DFT results

| compound | space group | functional | remark | ΔE<sub>f</sub> [eV/atom] | lab value |
|---|---|---|---|---|---|
| C<sub>12</sub>H<sub>8</sub>N<sub>2</sub>O<sub>4</sub> | P-1, No. 2 | r2SCAN+D3(BJ)-ATM | - | -0.36 | - |
| Ti<sub>2</sub>Pt<sub>2</sub>S<sub>3</sub>Se<sub>5</sub> | Pm, No. 6 | rev-vdW-DF2 | - | -0.81 | - |
| Y2AuCu | Pmc21 | HSE06 hybrid DFT | - | -0.60 | - |
| Sr<sub>2</sub>TiOsO<sub>6</sub> | Fm-3m, No. 225 | HSE06 hybrid DFT | - | -2.46 | - |
| Cd<sub>3</sub>PCl<sub>3</sub> | Pm, No. 6 | HSE06 hybrid DFT | - | -0.86 | - |
| Ti3FeTe6 | R-3 | r2SCAN+rVV10 | doubtful: it includes the strain energy of another functional's geometry | -0.62 | - |
| tungsten(VI) sulfide | P-42<sub>1</sub>m, No. 113 | DFT (PBEsol) | - | -0.03 | - |
| Li<sub>2</sub>Ba<sub>7</sub>Pb<sub>2</sub>P<sub>12</sub>O<sub>40</sub> | P-1, No. 2 | MS-PBEl | doubtful: it includes the strain energy of another functional's geometry | -2.52 | - |
| Sn4S3Se | Amm2 | r2SCAN+rVV10 | - | -0.51 | - |
| BaInAlO<sub>4</sub> | I4mm, No. 107 | WC | - | -2.29 | - |
| Cr<sub>5</sub>Re<sub>2</sub> | I4/mmm, No. 139 | vdW-DF2 | - | 0.04 | - |
| Co<sub>4</sub>NiAl<sub>5</sub> | P4/mmm, No. 123 | vdW-DF-C09 | - | -0.62 | - |
| Pt3Ni4Ge4 | P3m1 | MACE-MPA-0 (machine-learned potential) | - | -0.30 | - |
| Sr<sub>2</sub>YScAu<sub>4</sub>Zn<sub>4</sub> | C2/m, No. 12 | DFT (PBEsol) | - | -0.61 | - |
| VCu3 | Fm-3m | SOGGA11 | - | 0.16 | - |
| Hf<sub>3</sub>IrAu<sub>2</sub>Al<sub>3</sub> | P-62m, No. 189 | SCAN | doubtful: it includes the strain energy of another functional's geometry | -1.01 | - |
| NbRu<sub>2</sub>Li | Fm-3m, No. 225 | PET-OMat-S (machine-learned potential) | - | -0.07 | - |
| zinc metasilicate | Pmma, No. 51 | rev-vdW-DF2 | - | -2.30 | ZnSiO3 (phase not stated): formation enthalpy -1262 kJ/mol |
| Ga<sub>4</sub>Al<sub>4</sub>As<sub>6</sub>BiSb | Pm, No. 6 | DFT-LDA | doubtful: it includes the strain energy of another functional's geometry | -0.27 | - |
| AuC<sub>4</sub>P<sub>3</sub> | Ima2, No. 46 | HSE06+D3(BJ) | doubtful: it includes the strain energy of another functional's geometry | 1.08 | - |
| cubic Ba<sub>2</sub>BiTaO<sub>6</sub> | Fm-3m, No. 225 | r2SCAN meta-GGA | - | -2.80 | - |
| ordered Cs<sub>1.5</sub>Rb<sub>0.5</sub>S | P-4m2, No. 115 | optB88-vdW | - | -1.23 | - |
| CaSrSc<sub>4</sub>O<sub>8</sub> | P-31m, No. 162 | MACE-MPA-0 (machine-learned potential) | - | -3.25 | - |
| C<sub>14</sub>H<sub>18</sub>Br<sub>2</sub>I<sub>2</sub>N<sub>2</sub> | P-1, No. 2 | HSE06 hybrid DFT | doubtful: it includes the strain energy of another functional's geometry | -0.15 | - |